First-principles data

r2SCAN+rVV10 gives the band of the O-H stretch of OH bonded to Hf (the 2nd highest in wavenumber of 3 such; one mode per cell) at the reacting site after the step O-Hf(NEtMe)(OH)2* + H2O → O-Hf(OH)3* + HNEtMe (earlier: Hf(NEtMe)4 binds at O-H and loses NEtMe as HNEtMe, then H2O replaces the grafted group's NEtMe with OH, releasing HNEtMe (twice)) on alpha-cristobalite SiO₂ (101) surface carrying 4.9 × 10¹⁴ single silanols/cm² (1.6 nm² supercell) (remark: the product may have lower forms) a mean bond distance of the stretching bonds of 0.959 Å and a Cartesian force constant of the bonded pair projected onto the bond axis of 51.2 eV/Å².

rev-vdW-DF2 gives the band of the antisymmetric W-F stretch of F bonded to Ru and W (the higher in wavenumber of 2 such; one mode per cell) at the reacting site before the step WF5* → WF4* + F* (earlier: WF6 dissociates at its bond to F) on bare (0001)-oriented Ru (1.0 nm² supercell) a mean bond distance of the stretching bonds of 1.996 Å.

r2SCAN+rVV10 gives the band of the antisymmetric N-H stretch of weakly hydrogen-bonded NH2 bonded to Si (2 modes per cell) at the reacting site after the step N-MoF5* + NH3 → N-MoF4(NH2)* + HF (earlier: MoF6 binds at N-H and loses F as HF; one surface proton had also moved) on β-Si3N4(0001) with 6.0 NH2 and 6.0 NH per nm² (1.5 nm² cell) (remark: the product may have lower forms) a mean bond distance of the stretching bonds of 1.011 Å, a Cartesian force constant of the bonded pair projected onto the bond axis of 42.0 eV/Å² and a dHB(H···N) of 2.33 Å.

DFT-PBEsol predicts that the band of the symmetric C-H stretch of CH3 bonded to N (one mode per cell) at the reacting site after the step SiMe3(NMe2) → SiMe3* + NMe2* on p(2×2) buckled-dimer reconstruction of clean Ge(100) (1.3 nm² supercell) (remark: the product may have lower forms) has a mean bond distance of the stretching bonds of 1.114 Å.

rev-vdW-DF2 gives the band of the Ge-H stretch of GeH bonded to Ge and two Si (one mode per cell) at the reacting site after the step BH3(g) → BH2* + H* (at two bonded surface atoms (bare Ge and bare Ge)) on Si(110) surface with all other sites capped by H (1.3 nm² supercell) (remark: the product may have lower forms) a mean bond distance of the stretching bonds of 1.555 Å.

rev-vdW-DF2 predicts that the band of the symmetric C-H stretch of CH2 bonded to C and Ga (one mode per cell) at the reacting site after the step O-H* + GaEt3 → O-GaEt2* + C2H6 on OH-covered monoclinic HfO₂(-111) (2.3 terminal OH nm⁻², 2.3 bridging OH nm⁻²) (1.3 nm² supercell) (remark: the product may have lower forms) has a mean bond distance of the stretching bonds of 1.105 Å.

rev-vdW-DF2 predicts that the band of the Si-O stretch of O bonded to two Al and Si (mixed with the bend of OH bonded to two Al; skeletal bend at Si bonded to three C and O; one mode per cell) at the reacting site before the step O-SiMe3* + Al2Me6 → O-Al2Me5* + SiMe4 (earlier: SiMe3(NMe2) binds at O-H and loses NMe2 as HNMe2) on (0001)-oriented α-Al₂O₃ with a hydroxylated surface (15.3 bridging OH sites/nm²) (1.4 nm² supercell) has a mean bond distance of the stretching bonds of 1.666 Å.

r2SCAN+rVV10 gives the band of the Ga-O stretch of OH bonded to Ga and Hf (one mode per cell) at the reacting site after the step O-H* + HfCl4 → O-HfCl3* + HCl on a-InGaZnO₄ (6.9 OH/nm²) (1.2 nm² supercell) (remark: one small patch, and a learned potential made the glass; the product may have lower forms) a mean bond distance of the stretching bonds of 1.920 Å and a Cartesian force constant of the bonded pair projected onto the bond axis of 8.9 eV/Å².

rev-vdW-DF2 predicts that the band of the O-H stretch of hydrogen-bonded OH bonded to Si (the 2nd highest in wavenumber of 3 such; one mode per cell) at the reacting site after the step O-H* + HfCl4 → O-HfCl3* + HCl on 4H-SiC(0001) surface with each topmost Si atom terminated by one OH group (1.0 nm² supercell) (remark: an idealized termination; the product may have lower forms) has a mean bond distance of the stretching bonds of 0.987 Å.

r2SCAN+rVV10 predicts that the band of the Hf-Cl stretch of Cl bonded to Hf (one mode per cell) at the reacting site after the step HfCl3* → HfCl2* + Cl* (earlier: HfCl4 dissociates at its bond to Cl) on clean (-111) facet of m-ZrO₂ (1.3 nm² supercell) (remark: the product may have lower forms) has a mean bond distance of the stretching bonds of 2.326 Å and a Cartesian force constant of the bonded pair projected onto the bond axis of 15.2 eV/Å².

DFT-PBEsol gives the band of the C-H stretch of CH3 bonded to N (the highest in wavenumber of 3 such; 2 modes per cell) at the reacting site before the step NMe2* + H* → HNMe2 (earlier: HNMe2 dissociates at a bond to H) on bare (111)-oriented Ir (1.0 nm² supercell) a mean bond distance of the stretching bonds of 1.107 Å.

DFT-PBEsol predicts that the band of the antisymmetric C-H stretch of CH3 bonded to Al (2 modes per cell) at the reacting site after the step AlMe2(OiPr) → AlMe(OiPr)* + Me* on bare (110)-oriented Mo (1.1 nm² supercell) (remark: the product may have lower forms) has a mean bond distance of the stretching bonds of 1.104 Å.